{"formula": "gallium antimonide", "sg": "F-43m", "case": "primary knock-on gallium atom, E_recoil = 7.57 eV, single run, T = 0 K, N = 144 atoms, CN = 4 (Sb), PKA direction [0.27 -0.77 1], 48° off the PKA→Sb bond vector, impact parameter b = 1.1 Å to Ga 4.2 Å ahead", "xc": "r2SCAN molecular dynamics", "PE at 652.94 fs, referenced to the perfect lattice [eV]": 5.43}
{"formula": "InGaZnO4", "case": "recoiling O atom, layered, Ga/Zn-ordered structure, axes b < a < c, bonded to 2 Ga and 2 Zn, 182-atom cell at 0 K, kicked along [0.73 1 0.09], 38° from pointing at a bonded neighbour, on a line that passes 0.5 Å from the O atom 3.2 Å ahead, one trajectory after a recoil of 15.7 eV", "xc": "r2SCAN molecular dynamics", "remark": "may be off, as a trajectory didn't conserve energy well; may depend on the k-points and the cell's size", "PE at 28.78 fs, referenced to the perfect lattice [eV]": 11.42, "PE at 42.28 fs, referenced to the perfect lattice [eV]": 9.22, "PE at 63.67 fs, referenced to the perfect lattice [eV]": 10.78, "PE at 95.78 fs, referenced to the perfect lattice [eV]": 12.10, "PE at 140.77 fs, referenced to the perfect lattice [eV]": 10.40, "PE at 208.27 fs, referenced to the perfect lattice [eV]": 9.63}
{"formula": "aluminum trifluoride", "case": "primary knock-on aluminum atom, α-AlF₃, 6 F neighbours, 176-atom supercell at 0 K, PKA direction [-0.28 1 -0.72 -0.28], 24° from the closest bond direction, impact parameter 0.8 Å with the F atom 1.6 Å ahead, single trajectory at E_PKA = 74 eV", "xc": "r2SCAN molecular dynamics", "PE at 404.85 fs, referenced to the perfect lattice [eV]": 23.38}
{"formula": "gallium(III) phosphide", "sg": "F-43m", "case": "primary knock-on gallium atom, PKA coordinated by 4 P, 144-atom supercell, 0 K, recoil direction [-1 -0.72 0.65], 11° from the direction to a bonded neighbor, impact parameter 0.5 Å with the P atom 2.3 Å ahead, single trajectory, PKA energy 17.2 eV", "xc": "r2SCAN molecular dynamics", "PE at 6.24 fs, referenced to the perfect lattice [eV]": 1.51, "PE at 7.96 fs, referenced to the perfect lattice [eV]": 2.61, "PE at 11.64 fs, referenced to the perfect lattice [eV]": 5.44, "PE at 18.08 fs, referenced to the perfect lattice [eV]": 5.47, "PE at 25.59 fs, referenced to the perfect lattice [eV]": 4.39, "PE at 39.18 fs, referenced to the perfect lattice [eV]": 7.69}
{"formula": "boron nitride", "case": "primary knock-on boron atom, hexagonal BN structure, bonded to 3 N, 192-atom cell at 0 K, at r2SCAN+rVV10's lattice, kicked about 3° off [-1010], 3° from pointing at a bonded neighbour, on a line that passes 0.1 Å from the N atom 1.4 Å ahead, one trajectory after a recoil of 39.1 eV", "xc": "r2SCAN molecular dynamics", "PE at 2.13 fs, referenced to the perfect lattice [eV]": 14.45, "PE at 3.02 fs, referenced to the perfect lattice [eV]": 24.78, "PE at 4.66 fs, referenced to the perfect lattice [eV]": 10.49, "PE at 6.96 fs, referenced to the perfect lattice [eV]": 11.24, "PE at 10 fs, referenced to the perfect lattice [eV]": 18.83, "PE at 16.06 fs, referenced to the perfect lattice [eV]": 25.63}
{"formula": "antimony tritelluride", "case": "primary knock-on tellurium atom, tetradymite, 3 Sb neighbours, 140 atoms, 0 K, r2SCAN+rVV10 lattice, kick direction [0.93 -1 0.07 -0.01], 36° off the nearest bond, impact parameter 1.8 Å at the Sb atom 2.4 Å downstream, one simulation after a 8.29 eV kick", "xc": "r2SCAN", "remark": "not checked against measurements", "max. PE over trajectory frames (perfect lattice taken as zero) [eV]": 6.47}